Computed values

DFT (PBEsol) predicts that K2Li2SeTe [P4mm] has a me* of 0.26 m_e.
DFT (r2SCAN) gives rhombohedral ZrBi2SrO6 [R3, No. 146] a me* of 1.05 m_e.